First-principles data

When neutral C at an interstitial site in Ru$_{4}$Al$_{3}$B$_{2}$ [P4/mmm] (36 atoms per supercell, pure elements as reference) is calculated with r2SCAN+D3(BJ)-ATM, the formation energy is 2.75 eV. When neutral antisite Fe on the Ni sublattice (next to 2 Fe, 2 Mn, 6 Ni and 2 Pd) in MnFePd$_{3}$Ni$_{3}$ [P4mm] (32 atoms per supercell, pure elements as reference) is calculated with PBEsol, the formation energy is 0.31 eV. We ran LDA on a neutral Te-site vacancy (site 1 of 2) in Y$_{8}$CGe$_{3}$Te$_{4}$ [R-3m] (32 atoms per supercell, pure elements as reference) (remark: doubtful: it includes the strain energy of another functional's geometry) and found that its formation energy is 2.61 eV. We ran HSE06 on neutral antisite Zn on the Au sublattice (8-fold site) in SrAu$_{4}$Zn$_{6}$ [P-6m2] (33 atoms per supercell, pure elements as reference) (remark: doubtful: it includes the strain energy of another functional's geometry) and found that its formation energy is 0.59 eV. We ran HSE06 on neutral antisite Sc on the Ga sublattice in Sc$_{3}$RhGa$_{2}$ [P4/mmm] (24 atoms per supercell, pure elements as reference) (remark: doubtful: it includes the strain energy of another functional's geometry) and found that its formation energy is 2.10 eV. We ran r2SCAN-L on neutral interstitial Te in ZrTaSe$_{2}$Te$_{2}$ [P-3m1] (24 atoms per supercell, pure elements as reference) (remark: doubtful: it includes the strain energy of another functional's geometry) and found that its formation energy is 2.66 eV. When a neutral Ga-site vacancy (site 5 of 5) in InGa$_{5}$As$_{5}$Sb [Pm] (24 atoms per supercell, pure elements as reference) is calculated with MACE-MPA-0 (machine-learned potential), the formation energy is 1.47 eV. When neutral antisite Pd on the Fe sublattice in WFePd$_{6}$ [P4/mmm] (32 atoms per supercell, pure elements as reference) is calculated with PBEsol, the formation energy is -0.57 eV. We ran SOGGA on neutral C at an interstitial site in IrCu$_{7}$ [Fm-3m] (32-atom cell, Cu-rich growth conditions) (remark: doubtful: it includes the strain energy of another functional's geometry) and found that its formation energy is 1.40 eV. When a neutral Co vacancy (site 1 of 2) in FeCoNiB3 [Pm] (48-atom cell, from the pure elements) is calculated with PBEsol (remark: doubtful), the formation energy is 1.78 eV. We ran PBEsol on neutral antisite Zr on the Hf sublattice in Hf$_{3}$ZrN [Pm-3m] (35 atoms per supercell, pure elements as reference) and found that its formation energy is -0.06 eV. When a neutral As-site vacancy (site 3 of 4) in Al$_{8}$P$_{3}$As$_{4}$Sb [Pm] (64 atoms per supercell, pure elements as reference) is calculated with HSE06, the formation energy is 4.33 eV. We ran r2SCAN on a neutral Gd-site vacancy in C14 Laves phase GdOs$_{2}$ (36-atom cell, Gd-rich growth conditions) and found that its formation energy is 3.56 eV. When a neutral Ir-site vacancy in RuIr$_{3}$O$_{8}$ [R-3] (24 atoms per supercell, pure elements as reference) is calculated with MACE-MPA-0 (machine-learned potential), the formation energy is 2.16 eV. When neutral interstitial Ru in LaRuIn$_{5}$ [P4/mmm] (28 atoms per supercell, pure elements as reference) is calculated with PET-OMat-S (machine-learned potential), the formation energy is 1.10 eV. We ran r2SCAN on a neutral Ti-site vacancy (site 1 of 2) in Ti$_{3}$InS$_{6}$ [R-3] (40 atoms per supercell, pure elements as reference) and found that its formation energy is 5.09 eV.